Computed values

Compound  Space group  Case  Functional  Remark  Result
Rb<sub>2</sub>GeBr<sub>6</sub>  Fm-3m, No. 225  -  HSE  -  theoretical least direct gap 1.59 eV
KNi<sub>6</sub>Sn<sub>6</sub>  R-3m, No. 166  -  r2SCAN+rVV10  -  density 7.06 g/cm³; cohesive energy 4.12 eV/atom; states at Fermi level 0.719 per eV per atom
NiCu2ZnSb2  R3m  -  r²SCAN  -  volume 17.1 Å³ per atom
LaMn<sub>2</sub>SiC  Cmcm, No. 63  -  r²SCAN  -  net moment 0.00 μB per atom
cubic perovskite cesium strontium chloride  -  -  GGA-PBE  -  theoretical least direct gap 5.17 eV
LuTi<sub>2</sub>Se<sub>4</sub>  C2/m, No. 12  double counting: fixed, kelvin: 600  PBEsol+DMFT at 600 K with a fixed double counting, paramagnetic  -  paramagnet's gap by DMFT 0.0 eV; mass enhancement by DMFT 1.9; electronic heat capacity coefficient γ by DMFT, per formula unit 34.5 mJ/(mol K²); paramagnet's largest lasting local moment along one axis by DMFT 0.8 μB; largest instantaneous local moment along one axis by DMFT 1.70 μB
Ba2CoO4  C2/m  -  r2SCAN+U  -  density 5.52 g/cm³; energy above competing phases 11 meV/atom
Rb3CoO3Br  P63/m  -  r2SCAN+U  the magnetic order is undecided  largest atomic moment 1.01 μB; magnetisation 0.06 T; lead of parallel spins over the best other order 0.0 meV per magnetic atom
Ca6NiAl2  Immm  -  r²SCAN  -  energy of formation -0.10 eV per atom
Be(BH<sub>4</sub>)H  I2<sub>1</sub>2<sub>1</sub>2<sub>1</sub>, No. 24  -  GGA-PBE  -  theoretical least direct gap 5.62 eV
SiH3F  Cmc21  -  r2SCAN+D4  -  density 1.25 g/cm³; energy above competing phases 40 meV/atom
CsK2Bi  Fm-3m  -  r2SCAN+rVV10  -  density 4.26 g/cm³; energy above competing phases -32 meV/atom; cohesive energy 1.84 eV/atom
Na<sub>2</sub>Ba<sub>2</sub>OTe<sub>2</sub>  I4/mmm, No. 139  start: r²SCAN  G0W0@r2SCAN  -  least direct gap by G0W0 from r2SCAN 3.32 eV; excess of the least direct gap over the band gap by G0W0 from r2SCAN 0.16 eV
V6SnSi  Pm-3  -  GGA-PBE  -  theoretical band gap 0.00 eV
NaLu<sub>2</sub>HF<sub>6</sub>  P3, No. 143  -  HSE  -  energy of formation -3.47 eV per atom
nickel oxyhydroxide (NiO(OH))  C2/c, No. 15  -  r²SCAN  -  theoretical least direct gap 0.81 eV